Computed values

pristine CoSi2(111) terminated by a complete Si–Co–Si triple layer, surface Si atom (bonded to 3 Co and Si, and to N of the adsorbate; 0.1 Å above the adsorbate-free surface's top heavy atom) beside intact adsorbed N2O, coverage 0.91 per nm² / r²SCAN+rVV10 (remark: at best metastable, as a reacted form is lower) / d_min(Si–Co): 2.21 angstrom / distance from Si to its farthest bonded Co neighbor: 2.38 angstrom / bond distance R(Si–Si): 2.61 angstrom / Si–N bond length to the adsorbate: 1.81 angstrom